Computed values

A recoiling Hf atom in HfO2 (monoclinic baddeleyite structure, axes a < b < c, β = 99°, bonded to 7 O, 192-atom cell at 0 K, kicked about 3° off [010], 38° from pointing at a bonded neighbour, on a line that passes 1.3 Å from the O atom 1.6 Å ahead, one trajectory after a recoil of 42.8 eV) was studied in r²SCAN (remark: not checked against measurements), where its energy stored in the relaxed damage equals 12.84 eV.

N2H4* → NH2NH* + H* on Ru(0001) with 1.3 chd per nm² (1.59 nm² cell, chd: 1,3-cyclohexadiene) was studied in harmonic transition-state theory on RPBE//rev-vdW-DF2 (remark: the search may have missed a lower arrangement of the layer), where its log10 of the forward rate constant in s⁻¹ (200 °C) equals 6.4, its log10 of the forward rate constant in s⁻¹ (300 °C) equals 7.6, its log10 of the forward rate constant in s⁻¹ (400 °C) equals 8.5 and its log10 of the backward rate constant in s⁻¹ (300 °C, per site at unit coverages) equals 0.8.

Within TASK, a C vacancy with added 3 H near the interface of nitrided SiO2 on the polar faces of 4H-SiC (3.8 Å into the 4H-SiC from interface 1, the Si face, (0001), of 4H-SiC against nitrided SiO2) (remark: one site in one model; a metastable level in HSE06; the same calculation in HSE06 missed its lab check) is found to have a transition level above valence band of 4H-SiC (+3/+2) of 0.86 eV.

Co_{Mg} in periclase (magnesium monoxide) (charge 0, spin 3/2, about D2h symmetry, nucleus: O with 5 Mg at 2.08 to 2.10 Å and 1 Co at 2.13 Å, 2.13 Å from the atom with the most spin, mean of 4 alike) was studied in HSE, where its principal ¹⁷O hyperfine value (smallest in size) equals -8.56 MHz, its principal ¹⁷O hyperfine value (middle in size) equals -9.59 MHz, its principal ¹⁷O hyperfine value (largest in size) equals -17.4 MHz and its core-polarization part of the isotropic ¹⁷O hyperfine coupling equals 1.83 MHz.

wurtzite GaN co-doped with Li (2.08% of cation sites) and Si (4.17% of cation sites) (stress-free, one quasi-random Ga45Si2LiN48 cell, uniform polarization reversal through the layered hexagonal structure) was studied in r2SCAN+rVV10, where its volume per cation site (at the transition state) equals 21.94 Å³, its c/a ratio (at the transition state) equals 1.421 and its calculated band gap (at the transition state) equals 1.86 eV.

Within RPBE on r2SCAN geometries, the recoil ejection of MoCl2 from the surface of Cl-substituted monolayer MoS2 (2.9 Cl per nm² on S sites) (kick along the outward normal to the group MoCl2 as a whole with ligands that it shared with its neighbours, which has 4 Mo-S and 4 Cl-Mo bonds to the surface and whose Mo lies 1.90 Å below the highest atom, 1.40 nm² cell at 0 K) (remark: not checked against measurements) is found to have a frozen-atom removal energy (to take neutral MoCl2 far away with every atom frozen) of 8.20 eV.

An N atom (in C2H6N; bonded to 2 C, and to 2 Rh of the surface) of the adsorbed product of the step SiMe3(NMe2) → SiMe3* + NMe2* on bare (111)-oriented rhodium surface (coverage 1.01 per nm²) was studied in RPBE ΔSCF on r2SCAN+rVV10 geometries (remark: its lab check passed, but had no case like this; the product may have lower forms), where its core-level N 1s binding energy (from the Fermi level, calibrated to one measured line) equals 398.46 eV.

Within HSE, As_In point defect close to the HfO2/InAs(001) interface, In-terminated on the InAs side (3.5 Å into the InAs from interface 2, the lower cation-terminated (001) face of InAs against HfO2, at a site bonded to 4 As) (remark: one site in one model; one charge is only metastable; this method missed its lab check; includes rebonding) is found to have a vertical level above valence band of InAs (charge +1 to 0) of 0.70 eV, a relaxation energy after the vertical transition (charge +1 to 0) of 0.25 eV, a vertical level above valence band of InAs (charge 0 to +1) of 0.08 eV, a relaxation energy after the vertical transition (charge 0 to +1) of 0.38 eV and a mass-weighted displacement ΔQ between the charge states (+1/0) of 15.2 amu^½ Å.

Within HSE, N on O's site next to Si on Zr's site in monoclinic ZrO2 in P21/c (charge 0, spin 1/2, on the O site with 4 Zr at a mean 2.21 Å, about C1 symmetry, nucleus: Zr with 6 O at 2.00 to 2.27 Å and 1 N at 2.86 Å, 2.86 Å from the atom with the most spin) (remark: this charge is never the stable one; the isotropic part is numerically unsure by about 3 MHz; the isotropic part lacks core polarization) is found to have a principal ⁹¹Zr hyperfine value (smallest in size) of 0.72 MHz, a principal ⁹¹Zr hyperfine value (middle in size) of 0.81 MHz and a principal ⁹¹Zr hyperfine value (largest in size) of -3.34 MHz.

Within DD-PBE0 on HSE06 geometries, As on Si's site next to vanadium (V, which isn't a vacancy) on Si's site in 4H-SiC in P63mc (4H polytype, charge +1, spin 1/2, on the hexagonal site of Si and the quasi-cubic site of Si, about Cs symmetry, nucleus: Si with 4 C at 1.87 to 1.89 Å, 3.11 Å from the atom with the most spin, mean of 2 alike) is found to have a net spin on the atom (in its Voronoi cell) of 0.004 electrons.

an unsupported (100) nanosheet comprising 6 cationic layers of orthorhombic Pca21-HfO2 (polar axis c, 1×2 cell, bare, doped with 1 La for Hf and 1 F for O per 51 Å² cell, dopants in the second cation layer) was studied in r2SCAN+rVV10 (remark: not checked against measurements), where its solution energy (taking up hexagonal La2O3 and HF and giving off monoclinic HfO2 and H2O) equals -0.459 eV per La and its change on doping in the vacuum-level step (face near the dopants minus far face) equals -0.33 eV.

Vacancy-assisted scandium migration in molybdenum mononitride in Pnma (on Mo's site, paired with a vacancy of Mo, axes b < c < a) was studied in optB86b-vdW on r2SCAN geometries (remark: not checked against measurements; the perfect host can distort, which makes this less sure; a structure wasn't relaxed in its final electronic state; activation energies built on it missed their lab check), where its migration barrier (within the (100) plane) equals 3.08 eV, its upper bound on the migration barrier (in all three dimensions) equals 3.53 eV and its top of the highest hop in which the guest moves (above the lowest guest-vacancy pair) equals 2.18 eV.

An O atom (of a hydroxyl; neighbours In at 2.18 Å (which has 4 O), In at 2.32 Å (6 O), In at 2.32 Å (6 O); H at 0.979 Å; 0.98 Å from the defect) at interstitial H (charge -1; as a hydroxyl; nearest metals In at 2.4 Å, In at 2.7 Å, In at 2.8 Å, In at 2.8 Å and Zn at 3.2 Å) in amorphous indium zinc oxide with an atomic In:Zn ratio of 5:1 was studied in HSE06 on r2SCAN geometries (remark: such values missed their lab check; a learned potential made the glass; it may ionize in a larger cell; metals trap two of the electrons, and in HSE06 such forms are almost never as stable as charge +1; includes a lasting rearrangement of the glass), where its quadrupole coupling C_Q of ¹⁷O equals -5.64 MHz and its field-gradient asymmetry η equals 0.31.

C_{B} in hexagonal boron nitride (at the measured lattice, charge -1, atom: N with 2 B at 1.43 Å and 1 C at 1.49 Å, 1.5 Å from the defect) was studied in r²SCAN, where its Bader charge of N (ground state) equals -1.91 e and its change in the Bader charge of N (from the perfect crystal) equals 0.31 e.

an orthorhombic (Pca2_1) ZrO2(001) ferroelectric capacitor with O-terminated IrO2(100) electrodes at zero bias (8 cation planes thick, rutile IrO2 strained to fit the film, single domain, polarization counted from cubic fluorite, polarized from bottom to top, with one O moved from the film's outermost layer into the electrode at the top interface, one per 80 Å², neutral cell, planes counted from the interface that the polarization points away from) was studied in r2SCAN+rVV10 (remark: not checked against measurements; an electrode reconstructed; the film didn't stay uniform, so its phase and any polarization are only the starting ones), where its out-of-plane polar cation-anion offset in cation plane 2 equals -0.04 Å, its out-of-plane polar cation-anion offset in cation plane 3 equals -0.01 Å, its out-of-plane polar cation-anion offset in cation plane 4 equals -0.02 Å, its out-of-plane polar cation-anion offset in cation plane 5 equals -0.02 Å, its out-of-plane polar cation-anion offset in cation plane 6 equals -0.01 Å and its out-of-plane polar cation-anion offset in cation plane 7 equals 0.02 Å.

A Zn atom (bonded to 4 O; 3.55 Å from the defect) at an O vacancy with one H 3.6 Å away (charge -1; as H on metal; the missing O was bonded to 2 In and 2 Zn; the metals nearest to the vacant site are In at 1.8 Å, In at 2.1 Å, Zn at 2.3 Å, Zn at 2.4 Å and In at 3.5 Å) in a-InGaZnO (In:Ga:Zn = 1:1:4) was studied in LAK on r2SCAN geometries (remark: such values missed their lab check; a learned potential made the glass; it may ionize in a larger cell; metals trap two of the electrons, and in HSE06 such forms are almost never as stable as charge +1), where its quadrupole coupling C_Q of ⁶⁷Zn equals 12.6 MHz.

F on N's site next to Ge on Ga's site in wurtzite GaN in P63mc (in its lowest form at each charge) was studied in HSE (remark: the pair may not be bound; not checked against measurements), where its change in formation energy at a hydrostatic volume change of -1.5% (charge +3, Fermi level at the valence band top) equals 162 meV, its change in formation energy at a hydrostatic volume change of +1.5% (charge +3, Fermi level at the valence band top) equals -162 meV, its change in formation energy at -2% biaxial strain in the (001) plane (charge +3, Fermi level at the valence band top) equals 528 meV, its change in formation energy at +2% biaxial strain in the (001) plane (charge +3, Fermi level at the valence band top) equals -144 meV, its change in formation energy at -1% strain under uniaxial stress along [100] in the most favourable orientation (charge +3, Fermi level at the valence band top) equals 197 meV and its change in formation energy at +1% strain under uniaxial stress along [100] in the most favourable orientation (charge +3, Fermi level at the valence band top) equals 11 meV.

Within PBE0-D3(BJ)//ωB97X-D3(BJ), gaseous Cu(dmae)2 (name: bis(2-dimethylaminoethoxo)copper) (remark: not checked against measurements; the double hybrid and the other functionals disagree) is found to have an anion vertical detachment energy (the anion is rearranged) of 2.46 eV.

Within r²SCAN, the Ge_{La}–V_{O} pair in hexagonal lanthanum sesquioxide in P-3m1 (charge -1, on the O site with 4 La at 2.37 to 2.45 Å) is found to have a Bader charge of O (one atom 4.1 Å from the defect's centre) of -1.37 e, a Bader charge of La (one atom 4.3 Å from the defect's centre) of 2.06 e, a Bader charge of O (one atom 4.4 Å from the defect's centre) of -1.41 e, a Bader charge of La (one atom 5.2 Å from the defect's centre) of 2.08 e and a Bader charge of La (one atom 5.4 Å from the defect's centre) of 2.08 e.

the reactant complex of the gas-phase protolysis TaHCp2Cl2 + HCl → TaCp2Cl3 + H2 (singlet) was studied in ωB97M-V//ωB97X-D3(BJ) (remark: not checked against measurements), where its enthalpy at 298 K relative to the separated reactants equals -35.3 kJ/mol.

AlN, layered hexagonal, buckling suppressed by constraint, cation-site dopants Mg (8.33%) and Si (8.33%) (clamped to the wurtzite phase's (0001) plane at +3% biaxial strain, one quasi-random Al40Mg4Si4N48 cell) was studied in LDA (remark: the same calculation in HSE06 missed its lab check), where its calculated band gap (counting any defect levels) equals 3.21 eV.

Within r2SCAN+rVV10, the band of the rock of CH3 bonded to Si (the 3rd highest in wavenumber of 3 such; one mode per cell) at the reacting site after the step O-H* + SiMe3(NMe2) → O-SiMe3* + HNMe2 on silicon (111) surface terminated with one OH group per outermost atom (1.2 nm² cell) (remark: an idealized termination; the product may have lower forms) is found to have a harmonic wavenumber of 678 cm-1 and a harmonic wavenumber with D in place of H of 510 cm-1.

Within RPBE on r2SCAN geometries, K substituted at the Ti position in non-crystalline TiB2 (mean over sites) (remark: not checked against measurements; a learned potential made the glass) is found to have a substitution energy (against bulk K and bulk Ti) of 6.45 eV.

V migration by the vacancy mechanism in WSi2 in I4/mmm (on W's site, paired with a vacancy of W) was studied in PBEsol on r2SCAN geometries (remark: not checked against measurements; an upper bound; activation energies built on it missed their lab check), where its migration barrier (within the (001) plane) equals 6.82 eV, its upper bound on the migration barrier (in all three dimensions) equals 9.19 eV and its top of the highest hop in which the guest moves (above the lowest guest-vacancy pair) equals 6.06 eV.

The Si_{Al}–Ti_{Al} pair in w-aluminium nitride (charge +1, spin 1/2, about C1 symmetry, nucleus: Al with 4 N at 1.88 to 1.90 Å, 3.02 Å from the atom with the most spin) was studied in HSE, where its net spin on the atom (in its Voronoi cell) equals 0.004 electrons, its net s spin on the atom (in its PAW sphere) equals 0.002 electrons, its net p spin on the atom (in its PAW sphere) equals 0.001 electrons and its net d spin on the atom (in its PAW sphere) equals 0.001 electrons.

Within LAK on r2SCAN geometries, an O atom (bonded to 1 In and 2 Ga at 1.91 to 2.13 Å) in amorphous In-Ga oxide (In:Ga = 1:5) (defect-free, quenched sample 8) (remark: such values missed their lab check; a learned potential made the glass) is found to have a quadrupole coupling C_Q of ¹⁷O of 6.40 MHz.

Within optB86b-vdW on r2SCAN geometries, vacancy-assisted iridium migration in Ti2AlC in P63/mmc (on Al's site, paired with a vacancy of Al) (remark: not checked against measurements) is found to have a solute-vacancy binding energy (positive if they attract) of 0.31 eV.

Within LDA, an SnS-type monolayer of SnTe (at +2% strain along the zigzag axis with the other axis held, relaxed from a polar start) (remark: not checked against measurements; it has no polar well) is found to have a valence band maximum relative to the vacuum above of -4.156 eV and a conduction band minimum relative to the vacuum above of -3.745 eV.

CH3CH(CH3)NH2* dissociation to CH3CH(CH3)NH* + H* on the CoSi2(110) surface exposing both Co and Si was studied in harmonic transition-state theory on rev-vdW-DF2 (remark: this method missed its lab check on barriers), where its log10 of the forward rate constant in s⁻¹ (200 °C) equals 5.6, its log10 of the forward rate constant in s⁻¹ (300 °C) equals 6.8, its log10 of the forward rate constant in s⁻¹ (400 °C) equals 7.7, its log10 of the backward rate constant in s⁻¹ (300 °C, per site at unit coverages) equals 2.5 and its log10 of the reaction probability per collision from the gas (300 °C) equals -0.2.

GaN (P63mc) with Zr on 2.78% of the Ga sites (1.2×10²¹ cm⁻³) (periodic array of neutral dopants, at the undoped r2SCAN lattice, no spin-orbit coupling) was studied in LAK on r2SCAN geometries (remark: the same calculation in HSE06 missed its lab check), where its Fermi level above the valence band edge equals 4.021 eV, its rise of the absorption edge equals 1.506 eV, its optical effective mass of the electrons equals 0.489 m_e and its unscreened plasma energy equals 1.85 eV.

the elementary step AlCl3* → AlCl2* + Cl* on the Al/Ni-terminated NiAl(110) surface precovered by 1.2 iPr-dad nm⁻² (1.64 nm² cell, iPr-dad: 1,4-diisopropyl-1,4-diazabutadiene) was studied in optB88-vdW//rev-vdW-DF2 (remark: the same calculation in rev-vdW-DF2 missed its lab check on clean surfaces' barriers), where its activation barrier from the adsorbed reactant equals 0.33 eV and its energy of the transition state relative to the gas-phase reactant equals -1.88 eV.

Within r2SCAN ΔSCF on r2SCAN+rVV10 geometries, a surface O atom (bonded to H and Al, and to Si of the adsorbate; donating an H bond to O; 0.1 Å below the adsorbate-free surface's top heavy atom) beside reacted SiMe3Cl (split into C3H9Si (on O) and Cl (on Al)) on hydroxylated α-Al2O3(0001) substrate with 5.1 × 10¹⁴ terminal and 5.1 × 10¹⁴ bridging OH groups per cm² (coverage 0.73 per nm²) (remark: its lab check passed, but had no case like this; other products may be lower) is found to have a core-level O 1s binding energy (from the vacuum level of the adsorbate-free surface, calibrated to one measured line) of 539.34 eV, a core-level O 1s binding-energy shift (relative to the substrate's own line) of 2.81 eV, an initial-state part of the O 1s shift (relative to the substrate's own line) of 2.21 eV and a final-state (screening) part of the O 1s shift (relative to the substrate's own line) of 0.60 eV.